Computed values

AM05 predicts that breithauptite (nickel antimonide) (P63/mmc) has a min. optical phonon freq. at Γ (imag. as negative) of 137.6 cm^-1.
PBE0 predicts that ordered ZnSe0.8Te0.2 (I-4m2) has a calculated minimum direct band gap of 2.821 eV.
PBE gives In2PAs (P-4m2) (-1.5% biaxial strain in the (001) plane) (remark: without LO-TO splitting) a highest-frequency Γ mode without LO–TO splitting of 286 cm^-1.
LDA gives PtNi3GeSi3 (Pm) (+1.5% [100] uniaxial strain) an average volume per atom of 13 Å3/atom.
PBE gives ordered NiGe0.5Si0.5 (Pmc21) a lattice parameter a of 3.415 Å, a length of lattice vector b of 5.747 Å, a lattice parameter c of 5.294 Å, a ρ of 6.972 g/cm³ and an average nearest-neighbor distance of 2.319 Å.
LAK predicts that an ultrathin sheet of magnesium aluminum hydride (biaxial strain ε_∥ = +1%) has an E_vac − E_VBM of 8.2 eV.
PBEsol predicts that Na2CuF4 (P21/c) has a shortest F–neighbor distance in the first coordination shell of 1.902 Å and a longest F bond length in the first coordination shell of 1.927 Å.
LDA gives InAgO (P4/mmm) a formation enthalpy of -0.4 eV/atom.